According to r2SCAN+U+rVV10 shifted to the HSE06 gap, CsCrGe2Cl8 (P-3, no. 147) has an onset of direct absorption at 1 per μm of 3.27 eV, a calculated onset above band gap of 0.16 eV, an onset of direct absorption at 10 per μm of 4.31 eV, a direct absorption at 589 nm of 0.00 per μm and an efficiency of an ideal solar cell 0.5 μm thick by direct absorption of 1.8 %.
At the r2SCAN shifted to the HSE06 gap level, Na4VO4(OH) (Pnma, no. 62) shows an onset of direct absorption at 1 per μm of 5.73 eV, a calculated onset above band gap of 0.04 eV, an onset of direct absorption at 10 per μm of 5.79 eV, a direct absorption at 589 nm of 0.00 per μm and an efficiency of an ideal solar cell 0.5 μm thick by direct absorption of 0.0 %.